* AlZn2Cu8 in C2/m, #12: r2SCAN average Cu Bader charge -0.25 e, average Zn Bader charge 0.20 e, average Al Bader charge 1.64 e
* C6H10CuN2O6S in P-1, #2: r2SCAN+rVV10 average N Bader charge -1.33 e, average H Bader charge 0.22 e, average Cu Bader charge 1.20 e, average C Bader charge 1.08 e, average O Bader charge -1.23 e, average S Bader charge 0.18 e
* CdCuRb2F6 in Cmmm, #65: r2SCAN+U average Rb Bader charge 0.91 e, average Cu Bader charge 1.45 e, average Cd Bader charge 1.50 e, average F Bader charge -0.79 e
* Ho3NTe3 in P21/c: r2SCAN+rVV10 average Ho Bader charge 1.84 e, average N Bader charge -1.80 e, average Te Bader charge -1.24 e
* SrAu2Ge2 in I4/mmm: r2SCAN average Sr Bader charge 1.44 e, average Au Bader charge -0.68 e, average Ge Bader charge -0.04 e
* Sn3Se in Pmm2, #25: r2SCAN+rVV10 average Sn Bader charge 0.30 e, average Se Bader charge -0.89 e
* Hg2AgBS4 in Pmn21, #31: r2SCAN average Ag Bader charge 0.44 e, average Hg Bader charge 0.60 e, average B Bader charge 1.63 e, average S Bader charge -0.82 e
* CuCo2Ta in P4/mmm, #123: r2SCAN average Ta Bader charge 1.22 e, average Co Bader charge -0.47 e, average Cu Bader charge -0.29 e
* GaSmSb2 in C2221, #20: r2SCAN+rVV10 average Sm Bader charge 1.53 e, average Ga Bader charge 0.04 e, average Sb Bader charge -0.78 e
* SnRh4Zr3 in Pm, #6: r2SCAN average Zr Bader charge 1.62 e, average Rh Bader charge -1.29 e, average Sn Bader charge 0.30 e
* CaSiAs2 in C2/c, #15: r2SCAN average Ca Bader charge 1.47 e, average Si Bader charge 1.30 e, average As Bader charge -1.39 e
* TiAgTlBr6 in P312, #149: r2SCAN+rVV10 average Tl Bader charge 0.73 e, average Ag Bader charge 0.55 e, average Ti Bader charge 1.94 e, average Br Bader charge -0.54 e
* Ba3Mo2O9 in R-3c: r2SCAN average Ba Bader charge 1.65 e, average Mo Bader charge 2.77 e, average O Bader charge -1.17 e
* lithium hexafluoroarsenate in R-3, #148: r2SCAN average Li Bader charge 0.93 e, average As Bader charge 3.29 e, average F Bader charge -0.70 e
* molybdenum borocarbide in Cmcm, #63: r2SCAN average Mo Bader charge 1.12 e, average B Bader charge -0.73 e, average C Bader charge -1.50 e
* Al2Ta3Si4 in C2, #5: r2SCAN average Ta Bader charge 0.48 e, average Al Bader charge 1.13 e, average Si Bader charge -0.93 e
* YPd6As4 in P-6m2: r2SCAN average Y Bader charge 1.80 e, average Pd Bader charge -0.17 e, average As Bader charge -0.19 e
* HfSc4N4 in R-3m, #166: r2SCAN average Sc Bader charge 1.60 e, average Hf Bader charge 2.19 e, average N Bader charge -1.98 e
* Cr2Mn3O8 in C2/m, #12: r2SCAN+U average Mn Bader charge 1.87 e, average Cr Bader charge 1.89 e, average O Bader charge -1.18 e
* Pd8CrMg2 in C2/m, #12: r2SCAN average Mg Bader charge 1.60 e, average Cr Bader charge 1.00 e, average Pd Bader charge -0.52 e
* Ca3OTe2 in C2/c, #15: r2SCAN+rVV10 average Ca Bader charge 1.49 e, average O Bader charge -1.50 e, average Te Bader charge -1.49 e
* Rh5CoMg2B2 in P4/mbm, #127: r2SCAN average Mg Bader charge 1.63 e, average Co Bader charge 0.33 e, average Rh Bader charge -0.71 e, average B Bader charge -0.02 e
* Sc7C2Cl10 in C2/m, #12: r2SCAN average Sc Bader charge 1.74 e, average C Bader charge -2.30 e, average Cl Bader charge -0.76 e
* Ca2CdTeO6 in P21/c: r2SCAN average Ca Bader charge 1.62 e, average Cd Bader charge 1.35 e, average Te Bader charge 3.41 e, average O Bader charge -1.33 e